Calculated properties

[DFT-PBEsol] CsRbAu2I2F4 in Cm: incompressibility = 7 GPa